Relaxed structures from a DFT study of N on O's site next to Zr on Hf's site in HfO2 (Pca21); at a 3-fold site of O

They can include metastable forms, forms that only their symmetry keeps from distorting, and reference structures, such as a clean host or a free molecule. Many lattices were held, and may come from another functional. Learned potentials proposed many of the starting structures, and made any amorphous part.

A supercell with the defect (31 Hf, 1 N, 63 O and 1 Zr atoms, charge +1), relaxed in r2SCAN:
96
Lattice="10.4922 0 0 0 5.0301 10.1176 5.2461 -10.0602 0" pbc="T T T"
Hf 5.409 -8.896 0.01
Hf 10.663 -8.888 0.001
Hf 8.051 -6.201 0.012
Hf 10.659 -3.854 0.034
Hf 8.039 -1.167 0.001
O 4.043 -4.855 1.239
O 11.905 -5.262 1.271
O 6.648 -5.229 1.26
O 9.281 -4.835 1.288
O 1.406 -0.207 1.268
O 6.648 -0.187 1.253
O 4.014 0.2 1.258
O 9.271 0.186 1.265
O 3.371 -2.184 1.695
O 5.958 -7.925 1.832
O 11.184 -7.893 1.826
O 8.586 -7.182 1.842
O 13.825 -7.221 1.789
O 5.964 -2.855 1.784
O 8.589 -2.178 1.821
O 11.253 -2.873 1.866
Hf 13.05 -3.899 2.425
Hf 5.077 -6.233 2.516
Hf 7.679 -3.861 2.519
Hf 5.039 -1.176 2.496
Hf 10.332 -1.182 2.518
Hf 2.454 1.175 2.518
Hf 7.695 1.161 2.515
Hf 10.341 -6.183 2.554
O 3.855 -4.95 3.748
O 6.476 -5.267 3.788
O 11.721 -5.016 3.808
O 9.043 -4.835 3.816
O 1.221 -0.211 3.817
O 6.445 -0.226 3.798
O 9.078 0.171 3.798
O 3.885 0.266 3.791
O 2.767 -2.749 4.215
O 12.406 -7.86 4.303
O 7.089 -2.841 4.33
N 4.251 -2.34 4.274
O 9.869 -2.191 4.342
O 15.039 -7.22 4.352
O 9.832 -7.132 4.391
O 1.941 2.12 4.372
Hf 5.45 1.191 5.046
Hf 8.018 -6.238 5.065
Hf 13.283 -6.196 5.063
Hf 5.432 -3.943 5.062
Hf 10.53 -3.929 5.129
Hf 8.043 -1.178 5.058
Hf 10.641 1.178 5.077
Zr 2.793 -0.95 5.164
O 6.642 -5.241 6.336
O 11.867 -5.218 6.315
O 9.235 -4.853 6.345
O 14.491 -4.821 6.316
O 6.669 -0.194 6.31
O 4.064 0.249 6.346
O 9.269 0.182 6.333
O 11.863 -0.119 6.402
O 11.251 -2.805 6.751
O 8.598 -2.197 6.848
O 5.941 -2.868 6.861
O 0.689 2.194 6.889
O 5.969 2.164 6.868
O 3.318 2.877 6.895
O 8.568 2.871 6.867
O 3.304 -2.091 6.98
Hf 10.333 -6.223 7.599
Hf 15.55 -6.196 7.603
Hf 7.673 -3.85 7.608
Hf 12.944 -3.84 7.579
Hf 5.085 -1.177 7.604
Hf 10.323 -1.162 7.605
Hf 7.707 1.169 7.591
Hf 2.441 1.223 7.658
O 11.714 -5.212 8.841
O 9.098 -4.82 8.846
O 6.482 -0.191 8.849
O 6.458 -5.215 8.856
O 14.327 -4.825 8.853
O 11.702 -0.183 8.886
O 3.848 0.2 8.858
O 9.095 0.197 8.866
O 7.171 -2.862 9.416
O 12.394 -2.864 9.383
O 4.567 -2.158 9.426
O 9.789 -2.169 9.39
O 1.912 2.172 9.436
O 7.174 2.171 9.394
O 4.549 2.863 9.371
O 9.797 2.872 9.421
Hf 13.288 -1.19 10.091
Hf 5.432 1.178 10.1
Hf 2.8 3.884 10.096

A supercell with the defect (31 Hf, 1 N, 63 O and 1 Zr atoms, charge +1), relaxed in HSE06:
96
Lattice="10.4922 0 0 0 5.0301 10.1176 5.2461 -10.0602 0" pbc="T T T"
Hf 5.408 -8.891 0.019
Hf 10.662 -8.885 0.008
Hf 8.049 -6.204 0.019
Hf 10.657 -3.851 0.041
Hf 8.039 -1.17 0.008
O 4.051 -4.863 1.246
O 11.914 -5.253 1.272
O 6.66 -5.217 1.265
O 9.291 -4.844 1.293
O 1.418 -0.196 1.275
O 6.662 -0.173 1.254
O 4.026 0.188 1.265
O 9.283 0.175 1.268
O 3.384 -2.197 1.682
O 5.967 -7.912 1.821
O 11.193 -7.881 1.813
O 8.595 -7.193 1.83
O 13.833 -7.232 1.777
O 5.974 -2.842 1.773
O 8.599 -2.188 1.809
O 11.263 -2.861 1.853
Hf 13.052 -3.901 2.426
Hf 5.075 -6.236 2.528
Hf 7.679 -3.856 2.527
Hf 5.04 -1.182 2.508
Hf 10.333 -1.186 2.526
Hf 2.455 1.179 2.527
Hf 7.696 1.165 2.522
Hf 10.34 -6.186 2.56
O 6.459 -5.251 3.795
O 3.837 -4.961 3.753
O 11.704 -4.998 3.807
O 9.029 -4.846 3.822
O 1.216 -0.207 3.827
O 6.437 -0.211 3.8
O 9.069 0.16 3.802
O 3.873 0.259 3.799
O 2.788 -2.728 4.193
O 12.395 -7.846 4.291
O 15.03 -7.234 4.341
O 7.082 -2.827 4.319
N 4.24 -2.348 4.259
O 9.862 -2.205 4.328
O 9.821 -7.141 4.379
O 1.928 2.134 4.357
Hf 8.013 -6.241 5.074
Hf 13.284 -6.202 5.073
Hf 5.43 -3.93 5.073
Hf 10.52 -3.931 5.138
Hf 8.042 -1.179 5.066
Hf 5.449 1.196 5.052
Hf 10.644 1.18 5.086
Zr 2.801 -0.954 5.173
O 6.651 -5.228 6.342
O 11.875 -5.209 6.316
O 14.501 -4.831 6.32
O 6.683 -0.183 6.313
O 4.078 0.233 6.347
O 9.283 0.171 6.337
O 9.242 -4.865 6.353
O 11.88 -0.108 6.405
O 11.26 -2.795 6.735
O 8.608 -2.21 6.835
O 5.951 -2.857 6.852
O 0.698 2.206 6.877
O 5.977 2.174 6.857
O 3.325 2.863 6.881
O 8.578 2.86 6.857
O 3.315 -2.105 6.962
Hf 10.332 -6.23 7.608
Hf 15.551 -6.199 7.611
Hf 7.673 -3.847 7.617
Hf 12.942 -3.838 7.583
Hf 5.083 -1.182 7.612
Hf 10.325 -1.167 7.61
Hf 7.706 1.172 7.599
Hf 2.44 1.228 7.667
O 11.699 -5.202 8.844
O 6.445 -5.204 8.862
O 9.084 -4.832 8.853
O 14.313 -4.836 8.855
O 6.467 -0.18 8.853
O 11.688 -0.172 8.889
O 3.833 0.188 8.862
O 9.081 0.185 8.869
O 7.16 -2.85 9.405
O 12.382 -2.851 9.366
O 4.555 -2.171 9.414
O 9.779 -2.18 9.377
O 1.9 2.184 9.424
O 7.163 2.182 9.383
O 4.537 2.849 9.357
O 9.787 2.861 9.409
Hf 13.286 -1.196 10.098
Hf 5.43 1.182 10.108
Hf 2.798 3.879 10.107

A supercell with the defect (31 Hf, 1 N, 63 O and 1 Zr atoms, charge +1), relaxed in PBEsol:
96
Lattice="10.4922 0 0 0 5.0301 10.1176 5.2461 -10.0602 0" pbc="T T T"
Hf 5.41 -8.897 0.008
Hf 10.665 -8.89 0
Hf 8.052 -6.201 0.01
Hf 10.66 -3.854 0.034
O 4.042 -4.854 1.241
O 11.902 -5.265 1.275
O 6.646 -5.231 1.264
O 9.279 -4.835 1.294
O 1.405 -0.209 1.272
O 6.648 -0.187 1.257
O 4.014 0.199 1.264
O 9.27 0.187 1.269
O 3.371 -2.182 1.696
O 5.958 -7.926 1.83
O 11.184 -7.894 1.825
O 8.587 -7.182 1.841
O 13.826 -7.219 1.786
O 5.965 -2.856 1.78
O 8.59 -2.177 1.817
O 11.252 -2.875 1.863
Hf 13.049 -3.9 2.422
Hf 5.076 -6.231 2.514
Hf 7.678 -3.863 2.516
Hf 5.037 -1.18 2.501
Hf 10.331 -1.182 2.516
Hf 2.452 1.173 2.516
Hf 7.694 1.161 2.513
Hf 10.34 -6.183 2.554
O 6.477 -5.269 3.791
O 11.724 -5.013 3.813
O 3.857 -4.944 3.753
O 9.042 -4.834 3.82
O 1.223 -0.213 3.821
O 6.449 -0.226 3.803
O 9.081 0.174 3.803
O 3.887 0.268 3.796
O 2.776 -2.739 4.207
O 12.406 -7.859 4.301
O 15.038 -7.217 4.349
O 7.085 -2.839 4.326
N 4.238 -2.346 4.268
O 9.866 -2.19 4.341
O 9.832 -7.13 4.39
O 1.941 2.116 4.37
Hf 5.452 1.19 5.044
Hf 8.018 -6.239 5.064
Hf 13.284 -6.194 5.061
Hf 5.434 -3.94 5.058
Hf 10.527 -3.931 5.131
Hf 8.046 -1.176 5.057
Hf 10.642 1.177 5.075
Zr 2.795 -0.942 5.161
O 6.641 -5.242 6.341
O 11.865 -5.218 6.32
O 14.49 -4.817 6.32
O 6.667 -0.195 6.314
O 9.268 0.183 6.338
O 9.232 -4.854 6.351
O 11.862 -0.123 6.406
O 4.063 0.252 6.35
O 11.247 -2.809 6.754
O 8.598 -2.195 6.847
O 5.942 -2.868 6.857
O 0.69 2.193 6.885
O 5.97 2.163 6.867
O 3.318 2.878 6.895
O 8.568 2.873 6.863
O 3.301 -2.089 6.97
Hf 10.333 -6.223 7.598
Hf 15.549 -6.193 7.599
Hf 7.67 -3.85 7.606
Hf 12.942 -3.839 7.577
Hf 5.082 -1.176 7.599
Hf 10.321 -1.162 7.605
Hf 7.706 1.168 7.59
Hf 2.439 1.223 7.656
O 11.716 -5.214 8.846
O 6.459 -5.217 8.86
O 9.101 -4.818 8.85
O 14.327 -4.824 8.857
O 6.483 -0.194 8.853
O 11.702 -0.184 8.89
O 3.849 0.201 8.861
O 9.095 0.199 8.872
O 7.169 -2.865 9.415
O 12.393 -2.864 9.381
O 4.565 -2.159 9.419
O 9.788 -2.168 9.39
O 1.912 2.17 9.436
O 7.174 2.169 9.392
O 4.548 2.865 9.37
O 9.796 2.873 9.417
Hf 13.289 -1.189 10.088
Hf 5.433 1.177 10.096
Hf 2.802 3.885 10.094
Hf 8.04 3.865 10.116

A supercell with the defect (31 Hf, 1 N, 63 O and 1 Zr atoms, charge +1), relaxed in RPBE:
96
Lattice="10.4922 0 0 0 5.0301 10.1176 5.2461 -10.0602 0" pbc="T T T"
Hf 8.054 -6.199 0.001
Hf 10.662 -3.857 0.024
O 4.031 -4.843 1.228
O 6.629 -0.207 1.25
O 11.891 -5.276 1.266
O 6.633 -5.246 1.251
O 9.267 -4.821 1.281
O 1.391 -0.224 1.258
O 3.999 0.214 1.252
O 9.255 0.201 1.258
O 3.346 -2.163 1.716
O 11.168 -7.912 1.848
O 13.81 -7.204 1.807
O 5.942 -2.878 1.807
O 8.571 -2.159 1.841
O 5.941 -7.947 1.852
O 8.571 -7.163 1.863
O 11.233 -2.894 1.888
Hf 13.044 -3.896 2.42
Hf 5.079 -6.23 2.501
Hf 10.341 -6.18 2.546
Hf 7.678 -3.865 2.507
Hf 5.032 -1.179 2.493
Hf 10.331 -1.18 2.506
Hf 2.453 1.171 2.507
Hf 7.692 1.156 2.506
O 3.876 -4.933 3.74
O 6.495 -5.284 3.778
O 11.743 -5.035 3.806
O 9.061 -4.817 3.807
O 1.238 -0.225 3.803
O 6.458 -0.247 3.796
O 9.095 0.188 3.792
O 3.903 0.277 3.784
O 12.427 -7.881 4.322
O 7.101 -2.855 4.344
O 2.748 -2.769 4.252
N 4.235 -2.332 4.297
O 15.058 -7.197 4.373
O 9.854 -7.111 4.412
O 9.888 -2.168 4.363
O 1.963 2.097 4.395
Hf 5.433 -3.945 5.046
Hf 8.048 -1.176 5.047
Hf 5.455 1.189 5.038
Hf 8.023 -6.235 5.055
Hf 13.286 -6.191 5.052
Hf 10.543 -3.925 5.116
Zr 2.792 -0.936 5.146
Hf 10.642 1.175 5.064
O 6.629 -5.255 6.327
O 11.859 -5.228 6.31
O 9.225 -4.832 6.333
O 14.48 -4.804 6.309
O 6.652 -0.209 6.304
O 9.253 0.199 6.326
O 4.046 0.271 6.339
O 11.846 -0.139 6.39
O 11.236 -2.824 6.776
O 5.925 -2.883 6.872
O 8.581 -2.174 6.868
O 5.955 2.146 6.889
O 0.674 2.172 6.908
O 3.302 2.901 6.918
O 8.551 2.892 6.885
O 3.284 -2.065 6.996
Hf 10.336 -6.216 7.588
Hf 15.55 -6.193 7.591
Hf 7.671 -3.851 7.595
Hf 12.948 -3.836 7.571
Hf 5.084 -1.172 7.59
Hf 10.321 -1.16 7.596
Hf 2.44 1.218 7.643
Hf 7.708 1.166 7.582
O 6.475 -5.23 8.846
O 11.734 -5.227 8.836
O 9.118 -4.801 8.835
O 14.346 -4.809 8.846
O 6.501 -0.21 8.842
O 3.868 0.219 8.849
O 11.72 -0.199 8.877
O 9.113 0.214 8.861
O 7.188 -2.883 9.435
O 12.413 -2.885 9.408
O 9.807 -2.151 9.41
O 4.586 -2.14 9.44
O 7.195 2.15 9.416
O 4.57 2.887 9.392
O 9.815 2.892 9.441
O 1.932 2.151 9.454
Hf 5.411 -3.87 10.116
Hf 10.666 -3.863 10.111
Hf 13.293 -1.186 10.08
Hf 5.434 1.175 10.087
Hf 2.803 3.887 10.08
Hf 8.04 3.868 10.108
